Formula & Symmetry & Functional & Remark & Alloy formation enthalpy from the P$\bar{4}$m2 parent compounds Ba$_2$PdAg$_3$Ga$_4$ and Sr$_2$PdAg$_3$Ga$_4$ [meV/atom] \\
\hline
Ba3SrPd2Ag6Ga8 & Fmm2 & HSE06 hybrid DFT & doubtful: the cells may differ in a second way, such as a distortion that only some of them made, so their differences needn't come from the stated change & -5.292 \\